compound  system  method  remark  static sublimation energy (no vibrations) [kJ/mol]  sublimation enthalpy at 298 K (estimated as the static energy minus 2RT) [kJ/mol]  energy to separate the crystal into unrelaxed molecules [kJ/mol]  energy change of a free molecule on relaxing from its shape in the crystal [kJ/mol]
solid W(C6H9N2O)2O2 (C6H9N2O has SMILES CC(C)([O-])n1cccn1)  molecular crystal, space group Cc, 2 formula units per primitive cell, hypothetical packing copied from the Mo analogue  rev-vdW-DF2  this method missed its lab check on differences between like compounds; this functional's sublimation energies depend on the pseudopotentials  164.2  159.3  177.2  -13.0